Computed values

r²SCAN+rVV10 run on Ba2VSe5 [Cm] finished: reflectance trough wavelength = 400 nm, reflectance at the dip = 22 %
DFT-r2SCAN run on CaHf(PO₄)₂ [C2/m, no. 12] finished: energy separation between the two highest valence bands = 0.32 eV
DFT-r2SCAN run on HfPt [Pnma] finished: optical reflectivity R at 450 nm = 45 %, optical reflectivity R at 550 nm = 51 %, optical reflectivity R at 633 nm = 47 %, optical reflectivity R at 650 nm = 47 %
DFT-r2SCAN run on Y₃Au₂Sn₄ [C2/m, no. 12] finished: second-order elastic constant C46 = -5.0 GPa
DFT-r2SCAN run on Hf₂TiNbC₄ [P2/m, no. 10] finished: electron occupation of the 5d subshell per hafnium atom = 2.8, electron occupation of the 3d subshell per titanium atom = 2.6, occupied Ti 3d band centre relative to EF = -3.34 eV, electron occupation of the 4d subshell per niobium atom = 3.8, electron occupation of the 2p subshell per carbon atom = 3.3, occupied C 2p band centre relative to EF = -3.57 eV
DFT-r2SCAN run on Mg₂Pt₂Sn [Immm, no. 71] (remark: metallic, and in good metals electrons carry most of the heat) finished: Pugh ratio (K/G) = 3.03, longitudinal elastic wave velocity (vl) = 3.96 km s⁻¹, transverse elastic wave velocity vt = 1.90 km s⁻¹, average sound velocity = 2.13 km s⁻¹, Debye temperature = 239 K, minimum lattice contribution to the thermal conductivity = 0.61 W/(m K)
r²SCAN+rVV10 shifted to the HSE06 gap run on C₈H₅F₃N₂ [P3₂, no. 145] finished: zero-frequency electronic refractive index = 1.74, clamped-ion dielectric permittivity ε(∞) = 3.02, index of refraction n for 589 nm light = 1.79, zero-frequency electronic birefringence Δn(0) = 0.210, double refraction for 589 nm light = 0.237, Abbe no. = 18
DFT-r2SCAN run on Ca₂MoN₃ [P-1, no. 2] finished: second-order elastic constant C44 = 50.8 GPa, second-order elastic constant C55 = 29.3 GPa, second-order elastic constant C66 = 49.1 GPa, second-order elastic constant C14 = -0.3 GPa, second-order elastic constant C15 = -5.4 GPa, second-order elastic constant C16 = -9.6 GPa
DFT-r2SCAN run on CaRhIn4 [Pmma] finished: optical reflectivity R at 450 nm = 62 %, optical reflectivity R at 550 nm = 66 %, optical reflectivity R at 633 nm = 65 %, optical reflectivity R at 650 nm = 65 %
r²SCAN+rVV10 run on C₁₄H₁₃NO₆ [P-1, no. 2] finished: mean Bader atomic volume of carbon = 8.8 Å^3, mean Bader atomic volume of hydrogen = 5.0 Å^3, mean Bader atomic volume of oxygen = 16.1 Å^3, mean Bader atomic volume of nitrogen = 13.5 Å^3
DFT-r2SCAN run on CaMo₂Ge₂C [P4/mmm, no. 123] finished: plasma frequency ωp = 3.60 eV, root-mean-square Fermi velocity = 4.37 ×10⁵ m/s, ρ·λ = 17.7 ×10⁻¹⁶ Ω m², lowest free-carrier plasma energy = 2.30 eV, plasma frequency along the direction where it is highest = 4.10 eV, product of bulk resistivity and mean free path (ρ0λ) along the optimal axis = 13.3 ×10⁻¹⁶ Ω m²
DFT-r2SCAN run on ScSe₂ [C2/m, no. 12] finished: G = 28.0 GPa, elastic modulus (E) = 69.4 GPa, Poisson coefficient = 0.24, crystallographic density Dx = 4.59 g/cc, bulk modulus under hydrostatic loading = 41.1 GPa, universal elastic anisotropy (AU) = 1.3